With r2SCAN on r2SCAN+rVV10 geometries, we obtain for a surface O atom (bonded to H and 2 Al, and to Ta of the adsorbate; donating 2 H bonds to O; level with the adsorbate-free surface's top heavy atom; O-Al 1.88 to 2.02 Å, O-adsorbate Ta 2.30 Å) beside the adsorbed product of the step O-H* + TaCl5 → O-TaCl4* + HCl on hydroxyl-covered (0001) face of alpha-Al$_{2}$O$_{3}$ bearing 15.3 bridged OH groups per square nanometre (coverage 0.73 per nm²) (remark: the product may have lower forms) a ground-state Bader charge of O of -1.45 e and a final-state Bader charge of O, including the core-hole charge of -0.94 e. Calculations on MoOCl$_{2}$/β-Mo$_{2}$N(001) (mixed Mo/N termination) with rev-vdW-DF2 (remark: some starts fell apart, so it may be short-lived) yield a shortest bond from adsorbate Mo to surface Mo of 2.53 Å, a smallest bond length between Cl of the adsorbate and Mo of the surface of 2.44 Å, a smallest bond length between O of the adsorbate and Mo of the surface of 2.01 Å, a longest Mo–Cl bond in the adsorbed species of 2.69 Å and a Mo-O bond length of the adsorbed species of 1.82 Å. Calculations on gaseous AlBr2 (name: aluminium dibromide) with ωB97M-V//ωB97X-D3(BJ) yield a change in cation energy upon geometry optimization from the neutral structure of -0.97 eV and a change in anion energy upon geometry optimization from the neutral structure of -0.55 eV. With HSE06 on r2SCAN geometries, we obtain for an In atom (bonded to 5 O; 3.64 Å from the defect) at an O vacancy (charge 0; the missing O was bonded to 1 In, 1 Ga and 1 Zn; nearest metals Ga at 1.6 Å, In at 1.8 Å, Zn at 1.9 Å, Zn at 3.1 Å and Zn at 3.1 Å) in InGaZnO$_{4}$ (amorphous, low density, 5.53 g/cm³) (remark: such values missed their lab check, which had only other elements; a learned potential made the glass; includes a lasting rearrangement of the glass) a ¹¹⁵In quadrupole coupling C_Q (eQV_zz/h) of 196 MHz. Calculations on one Xe atom in non-crystalline Si$_{4}$O$_{5}$N$_{2}$ (at one cell's bottleneck, in a ring of 7 Si, 2 N and 5 O atoms, centred 1.6 Å from the nearest atom of the undisturbed glass, closest contact Xe to O 2.56 Å) with r2SCAN+rVV10 (remark: not checked against measurements; a learned potential made the glass) yield a permeation barrier (highest point on the lowest-barrier path through the glass, relative to the free gas) of 5.43 eV, a diffusion energy barrier ΔE$_{diff}$ (top of the easiest pathway through the glass, with the lowest-energy site as zero) of 4.86 eV and a change in the permeation barrier due to zero-point motion of 0.02 eV. Calculations on an F atom (in F3Si; bonded to Si; one of 3 alike) of reacted SiF4 (split into CH3F3Si (with CH3 from the slab, with no bond to the surface) and F (on Si)) on α-cristobalite SiO$_{2}$(101) slab terminated by 2.4 Me3SiO and 2.4 OH groups per nm² of surface (coverage 0.61 per nm²) with r2SCAN on r2SCAN+rVV10 geometries (remark: one of several forms of this termination; other products may be lower) yield a ground-state Bader charge of F of -0.84 e, a final-state Bader charge of F, including the core-hole charge of 0.00 e, an adsorbate's uptake of Bader electrons in response to core ionisation (overstates the charge transfer) of 0.18 and a range (max − min) of F 1s shifts over like atoms in the initial-state approximation of 0.12 eV. Calculations on W adsorbed on free-standing single-layer 2H-MoSe$_{2}$ with r2SCAN+rVV10 yield a preferred charge state when the Fermi level lies at the middle of the band gap of 0.00 e. Calculations on the inner-site Ti_S defect in an isolated TiS$_{3}$ monolayer with HSE yield a preferred charge state when the Fermi level lies at the middle of the band gap of 1 e, a highest stable charge state of 1 e and a lowest accessible stable charge state q of 0.00 e. Calculations on CHNC(a) → CH(a) + CN(a) on the ruthenium (10$\bar{1}$1) surface with harmonic transition-state theory on optB88-vdW//rev-vdW-DF2 (remark: the same calculation in rev-vdW-DF2 missed its lab check on barriers) yield a log₁₀ of the forward rate constant k$_{f}$ (s⁻¹) at 200 °C of 10.0, a log₁₀ of the forward rate constant k$_{f}$ (s⁻¹) at 300 °C of 10.6, a log₁₀ of the forward rate constant k$_{f}$ (s⁻¹) at 400 °C of 11.0 and a log10 k$_{b}$ (s⁻¹ per site, unit coverages) at 300 °C of -3.1. Calculations on a C atom (bonded to 4 Si at 1.82 to 2.01 Å; 1.8 Å from the defect's centre; 1.2 Å into the 4H-SiC from the interface at the Si face (0001) of 4H-SiC) at a Si dangling bond (backed by three C) (charge +1; 1.1 Å into the 4H-SiC from the interface at the Si face (0001) of 4H-SiC) in a stack of nitrided SiO$_{2}$ on the 4H-SiC{0001} faces with r2SCAN ΔSCF on HSE06 geometries (remark: atoms' shifts narrowly missed their lab check; one small model of the interface) yield a C 1s BE shift vs. the same atom without the defect of 0.99 eV. Calculations on gaseous TiCl(NH2)3 (name: triamidochlorotitanium) with r2SCAN-D4//ωB97X-D3(BJ) (remark: not checked against measurements) yield a vertical ionisation energy (VIE) of 9.10 eV, an adiabatic ionization energy of 8.37 eV, an electron affinity (vertical) of -0.04 eV, an EA_adiab of 0.47 eV and a VDE of the anion of 0.99 eV. With ωB97M-V//r2SCAN+rVV10, we obtain for GeH4 adsorbed on amorphous HfO$_{2}$ with 6.7 OH/nm² (1.19 nm² cell) (remark: not checked against measurements; one patch of a glass that a learned potential made) a non-dissociative adsorption energy (negative if bound) of -0.46 eV.